## PdSi (Pnma), freestanding nanowire (growth direction [001], diameter 0.43 nm), 6 atoms per repeat, as Pd3Si3
r²SCAN results
remark: partly reconstructed from the ideal cut
average relaxation-induced bond strain with respect to the ideal as-cut geometry: -4.2 %
greatest width of the nanowire between atomic centres: 4.4 angstrom

## TaC (Fm$\bar{3}$m), freestanding nanowire (growth direction [100], diameter 1.01 nm), 32 atoms per repeat, as Ta16C16
r²SCAN results
average relaxation-induced bond strain with respect to the ideal as-cut geometry: -1.0 %
greatest width of the nanowire between atomic centres: 9.4 angstrom

## Ru$_{2}$Al$_{3}$ (I4/mmm), freestanding nanowire (growth direction [100], diameter 1.34 nm), 32 atoms per repeat, as Al19Ru13
r²SCAN results
remark: magnetic here, unlike the bulk, perhaps spuriously
average relaxation-induced bond strain with respect to the ideal as-cut geometry: -1.0 %
greatest width of the nanowire between atomic centres: 12.6 angstrom

## Pd$_{2}$Al$_{3}$ (P$\bar{3}$m1), freestanding nanowire (growth direction [2$\bar{1}$$\bar{1}$0], diameter 1.2 nm), 30 atoms per repeat, as Al18Pd12
r²SCAN results
average relaxation-induced bond strain with respect to the ideal as-cut geometry: -0.9 %
greatest width of the nanowire between atomic centres: 11.4 angstrom

## Ni$_{2}$Si (Pnma), freestanding nanowire (growth direction [100], diameter 0.47 nm), 8 atoms per repeat, as Ni5Si3
r²SCAN results
remark: magnetic here, unlike the bulk, perhaps spuriously
average relaxation-induced bond strain with respect to the ideal as-cut geometry: -2.2 %
greatest width of the nanowire between atomic centres: 3.3 angstrom

## NbSi$_{2}$ (P6$_{2}$22), freestanding nanowire (growth direction [2$\bar{1}$$\bar{1}$0], diameter 1.08 nm), 30 atoms per repeat, as Nb10Si20
r²SCAN results
remark: partly reconstructed from the ideal cut; magnetic here, unlike the bulk, perhaps spuriously
average relaxation-induced bond strain with respect to the ideal as-cut geometry: -1.4 %
greatest width of the nanowire between atomic centres: 10.4 angstrom

## TaN (P-6m2), free-standing 1.56 nm diameter [2-1-10] nanowire, 52 atoms per repeat, as Ta26N26
r²SCAN results
remark: magnetic here, unlike the bulk, perhaps spuriously
average relaxation-induced bond strain with respect to the ideal as-cut geometry: -1.5 %
greatest width of the nanowire between atomic centres: 14.1 angstrom